Computed values

Formula & Space group & System & Method & Result \\
\hline
Sr4Sn4As3P & Cm, No. 8 & - & DFT (PBEsol) & N(E) within ~0.4 eV of EF 0.419 states/eV per atom; Γ-point frequency of the computational cell's topmost phonon branch 250.2 cm-1 \\
NbW3Mo6 & Amm2, No. 38 & - & optB86b-vdW & N(E) within ~0.4 eV of EF 0.542 states/eV per atom \\
Ta3AlC2 MAX phase & - & +1.5% [1-100] uniaxial strain, lateral dimensions fixed & DFT (PBEsol) & N(E) within ~0.4 eV of EF 0.217 states/eV per atom; strain energy Es 4.021 meV per atom; axial stress under uniaxial loading (tensile positive) 6.563 GPa \\
Nb8AsP7 & Cmm2, No. 35 & - & DFT (r2SCAN) & N(E) within ~0.4 eV of EF 0.228 states/eV per atom \\
Zr2V2SnGe & Imma, No. 74 & - & DFT (PBEsol) & N(E) within ~0.4 eV of EF 0.566 states/eV per atom; Γ-point frequency of the computational cell's topmost phonon branch 294.4 cm-1; formation energy referenced to the P4/nmm phases of ZrVSn and ZrVGe 29.98 meV per atom \\
Zr8Si3Ge & P422, No. 89 & - & DFT (PBEsol) & N(E) within ~0.4 eV of EF 0.581 states/eV per atom \\
CaAgAuIn & F-43m, No. 216 & - & DFT (PBEsol) & N(E) within ~0.4 eV of EF 0.389 states/eV per atom; Γ-point frequency of the computational cell's topmost phonon branch 205.5 cm-1; formation energy referenced to the Fm-3m phases of CaAg2In and CaAu2In -9.004 meV per atom \\
V3SnC2 & P6_3/mmc, No. 194 & fixed V3AlC2 cell & r2SCAN+rVV10 & N(E) within ~0.4 eV of EF 0.673 states/eV per atom \\
MgLaNi2Ga2 & C2/m & - & DFT (LDA) & N(E) within ~0.4 eV of EF 0.635 states/eV per atom \\
TiV3O6 & R3 & - & DFT (PBEsol) & N(E) within ~0.4 eV of EF 0.585 states/eV per atom; spin polarization around the Fermi energy 35.90 %; largest on-site spin moment 1.167 μ_B \\
NbAgCo4 & F-43m, No. 216 & - & PBEsol+SOC & N(E) within ~0.4 eV of EF 1.302 states/eV per atom; largest on-site spin moment 0.813 μ_B; largest orbital moment magnitude on any atom 0.059 μ_B \\
LaCo3B2 & P6/mmm, No. 191 & - & WC & N(E) within ~0.4 eV of EF 0.615 states/eV per atom \\
Cu3Sn & Pm-3m & - & MS2 & N(E) within ~0.4 eV of EF 0.282 states/eV per atom \\
In3NAsSb & Cm, No. 8 & - & DFT (r2SCAN) & N(E) within ~0.4 eV of EF 0.161 states/eV per atom \\
Zr5ScRu2Pt4 & I4mm, No. 107 & - & r2SCAN+D3(BJ)+SOC & N(E) within ~0.4 eV of EF 0.648 states/eV per atom; formation energy referenced to the P4/mmm phases of Sc3RuPt2 and Zr3RuPt2 -1.163 meV per atom \\
TiAu3 & R-3m & - & DFT (PBEsol) & N(E) within ~0.4 eV of EF 1.256 states/eV per atom; spin polarization around the Fermi energy 41.45 %; largest on-site spin moment 1.177 μ_B \\